DFT results

Au₅Cu₆Pt [Immm, #71] | r2SCAN meta-GGA | CIELAB lightness L*: 83 | a* value: 0.00 | color parameter b*: 9 | C* value in CIELAB color space: 9
In₂Ag₈Mg [C2/m, #12] | r2SCAN meta-GGA | CIELAB lightness L*: 89 | a* value: 0.00 | color parameter b*: 2 | C* value in CIELAB color space: 2
Rh₅La₂Ge₄ [Fmmm, #69] | r2SCAN meta-GGA | CIELAB lightness L*: 75 | a* value: -1 | color parameter b*: 5 | C* value in CIELAB color space: 5
Au₄Sc₃Si₂ [C2/m, #12] | r2SCAN meta-GGA | CIELAB lightness L*: 76 | a* value: -1 | color parameter b*: 4 | C* value in CIELAB color space: 4
Cu₃SiSe₄ [I-42m, #121] | r2SCAN meta-GGA | CIELAB lightness L*: 53 | a* value: -7 | color parameter b*: -5 | C* value in CIELAB color space: 8
Ca3CuGa3Ge2 [P-62m] | r2SCAN meta-GGA | CIELAB lightness L*: 84 | a* value: -3 | color parameter b*: 7 | C* value in CIELAB color space: 7
CeZrTaN3 [P21/m] | r2SCAN meta-GGA | CIELAB lightness L*: 71 | a* value: 1 | color parameter b*: 9 | C* value in CIELAB color space: 9
Au₃Ni [I4/mmm, #139] | r2SCAN meta-GGA | CIELAB lightness L*: 82 | a* value: 0.00 | color parameter b*: 2 | C* value in CIELAB color space: 2
Sr2PtZn3Sn4 [P-4m2] | r2SCAN meta-GGA | CIELAB lightness L*: 79 | a* value: -3 | color parameter b*: 0.00 | C* value in CIELAB color space: 3
InZn₃Au₄La₂ [P-4m2, #115] | r2SCAN meta-GGA | CIELAB lightness L*: 82 | a* value: 4 | color parameter b*: 8 | C* value in CIELAB color space: 9
Al₂Zn₁₅Y₂ [R-3m, #166] | r2SCAN meta-GGA | CIELAB lightness L*: 84 | a* value: 1 | color parameter b*: -4 | C* value in CIELAB color space: 4
Mn₂VTi [P4/mmm, #123] | r2SCAN meta-GGA | CIELAB lightness L*: 74 | a* value: 2 | color parameter b*: -1 | C* value in CIELAB color space: 2